Simulation summary

formula; space group; system; functional; result
FeNb₂; P-3m1, #164; -; r²SCAN; ΔEf 0.10 eV atom⁻¹
CrV₃Zr₄As₄; P2₁/m, #11; (100) surface; r²SCAN; surface formation energy 1.93 J m⁻²
Fe₂Ba₂O₅; P1, #1; -; r²SCAN; V/N 15.2 A^3/atom
CsBi5Fe6O17; C2; -; HSE06; calculated VBM–CBM gap 3.39 eV
Rh₂MgCaO₅; P2₁/m, #11; -; r²SCAN; ΔEf -1.92 eV atom⁻¹
YAs; F-43m, #216; (110) surface; r²SCAN; surface formation energy 0.83 J m⁻²
MoFeY₂O₆; P2₁/c, #14; start: HSE06; spin-polarised G₀W₀@HSE06; E(lowest unoccupied d) − E_CBM (G₀W₀/HSE06) 0.00 eV
FeZr₂N; P2₁/m, #11; -; r²SCAN; "volumetric mass density 6.91 g/cm^3; decomposition energy ΔEd (compound minus competing phases) 187 meV atom⁻¹; cohesive energy (E_coh) 6.10 eV atom⁻¹; Fermi-level density of states 0.74 per eV per atom"
Cu3O4; P21/c; -; r²SCAN+U+rVV10; total magnetic moment per atom 0.00 Bohr magnetons per atom
Ni₇Co₃La₂; Pmma, #51; -; r²SCAN; total magnetic moment per atom 0.62 Bohr magnetons per atom
In₃Pd₁₁Co₂S₂; I4/mmm, #139; double counting: fixed, bands: pbesol, kelvin: 600; PBEsol+DMFT at 600 K with a fixed double counting; smaller of the magnetic-ion shares of the valence and conduction band edge states in DMFT, taken as 0 when no gap exists or a wide band sets it 0.00 %
SiI₃; R-3, #148; (0001) surface; r²SCAN; ionization potential 6.69 eV
Sn₂Al₃F₁₇; P-1, #2; -; r²SCAN; "average voltage vs. Li down to 1.5 V 3.15 V; Li storage capacity down to 1.5 V 334 mAh/g; volumetric change when discharged against lithium to a 1.5 V cut-off 11 %"
In₂BaGe₂As₂; R-3m, #166; -; r²SCAN+rVV10; V/N 27.8 A^3/atom
LiBeTiF7; Cm; -; r²SCAN+U; ΔEf -3.49 eV atom⁻¹
CoBr2; P-3m1; -; r²SCAN+rVV10; V/N 24.2 A^3/atom
V₂LaRaO₆; P4/nmm, #129; -; r²SCAN+U; "shear modulus μ 100 GPa; Young modulus 251 GPa"
AlCr₃C₂; P6₃/mmc, #194; -; r²SCAN; ΔEf -0.06 eV atom⁻¹
TaRuNa₂O₆; P2₁/c, #14; (011) surface; r²SCAN; ionization potential 4.83 eV
Cu2Ta2Se5; P2; -; r²SCAN+rVV10; "volumetric mass density 7.63 g/cm^3; decomposition energy ΔEd (compound minus competing phases) 64 meV atom⁻¹; cohesive energy (E_coh) 4.93 eV atom⁻¹; Fermi-level density of states 0.26 per eV per atom"
Ti₂P; Pnnm, #58; -; r²SCAN; ΔEf -1.13 eV atom⁻¹
K6CaPbSc4S12; P-1; -; HSE06; volumetric mass density 3.01 g/cm^3
Mo₅N₄; Pnma, #62; -; r²SCAN; "volumetric mass density 9.22 g/cm^3; cohesive energy (E_coh) 5.72 eV atom⁻¹; Fermi-level density of states 0.40 per eV per atom"
ZnBiLaO₄; P2₁2₁2₁, #19; -; r²SCAN+rVV10; "volumetric mass density 7.44 g/cm^3; decomposition energy ΔEd (compound minus competing phases) 48 meV atom⁻¹; cohesive energy (E_coh) 5.11 eV atom⁻¹"
LiNaB₄O₇; Fdd2, #43; -; diffusion Monte Carlo on cohesion (with LDA's fixed nodes); E_coh (DMC) 6.18 eV atom⁻¹
Ni₃P; P4₂/n, #86; -; r²SCAN+rVV10; total magnetic moment per atom 0.00 Bohr magnetons per atom
Ag4RuO5; P-1; -; r²SCAN; "largest atom-resolved magnetic moment 1.26 μ_B; magnetic polarization J 0.00 T"
Re₃Ti₅Sr₈O₂₄; P-1, #2; -; r²SCAN+U; total magnetic moment per atom 0.00 Bohr magnetons per atom
Cu₃Cr₃Nb₄; P4/nmm, #129; -; r²SCAN; "volumetric mass density 8.18 g/cm^3; decomposition energy ΔEd (compound minus competing phases) 83 meV atom⁻¹; cohesive energy (E_coh) 4.71 eV atom⁻¹; Fermi-level density of states 0.64 per eV per atom"
MnLiF₄; C2/m, #12; -; r²SCAN+U; "shear modulus μ 34 GPa; Young modulus 88 GPa"
MnVO3; P-1; -; r²SCAN+U; "shear modulus μ 67 GPa; Young modulus 177 GPa"
Ba2AlAtO6; Fm-3m; -; r²SCAN; volumetric mass density 7.27 g/cm^3